Computed values

formula  space group  method  remark  bulk modulus B0 [GPa]
MgNdPtGe₂  I4̄m2, no. 119  PET-OMat-S (machine-learned potential)  -  92
GaSbNP  P3m1, no. 156  LDA  -  68
Al₃Au₂Zn  P4/mmm, no. 123  PBEsol  -  109
Li3HF2  C2/c  LDA  -  68
Pb₅Si₃  P4̄3m, no. 215  SOGGA  -  43
Mg₂Mn₂S₃Se  R3m, no. 160  PET-OMat-S (machine-learned potential)  not the ground state  55
RbCsAgAu₃P₂  Cm, no. 8  PET-OMat-S (machine-learned potential)  -  26
Li2PbSe2  P-3m1  PBEsol  -  43
FrLuSe₂  R3̄m, no. 166  PBEsol  -  40
BaSrCa₂Zn  P4/mmm, no. 123  PET-OMat-S (machine-learned potential)  -  16
ordered Sc₀.₂Ga₀.₈N  I4̄m2, no. 119  MACE-MPA-0 (machine-learned potential)  -  148
YScGa₂  Amm2, no. 38  HSE06  -  75
NbRuRhAl  I4̄m2, no. 119  HSE06  -  244
Ga₃NPAs  Imm2, no. 44  r2SCAN  -  102
SrLiCu₂  R3̄m, no. 166  PBEsol  -  39
NaRhSe2  R-3m  PET-MAD-S 1.6 (machine-learned potential)  -  57
ZrV2S4Se2  P-3m1  rVV10  -  40
WAlO₄  P2₁/c, no. 14  r2SCAN  -  246
TiNbSiGe  Pmm2, no. 25  PET-MAD-S 1.6 (machine-learned potential)  doubtful: it relaxed to a cell whose proportions differ from the given one's by over 8%  140
Sn₃CGe₂  I4̄m2, no. 119  HSE06  -  72
K2SiH6  P-3m1  LDA  -  28
Al₄BSb₅  R3m, no. 160  SevenNet-0 (machine-learned potential)  -  51
Ca₂MgIn₃Zn₄  C222, no. 21  PBEsol  -  54
ScNbAl₄  F4̄3m, no. 216  PBEsol  -  119
TaAuCu  P6̄m2, no. 187  PBEsol  -  208
Sn₂Si₂CGe₃  Pmm2, no. 25  PET-OMat-S (machine-learned potential)  -  69
In4AlPAs4  I-4m2  PBEsol  -  60
Mg₂Sc₆N  Fm3̄m, no. 225  PBEsol  -  65
ScRhIn5  P4/mmm  PET-OMAD-S (machine-learned potential)  -  80
GeGa2O4  Ama2  PBEsol  -  47
HfGaAl  Pmma, no. 51  PBEsol  -  118
BaMgAg₂In₂  P3̄m1, no. 164  HISS  -  44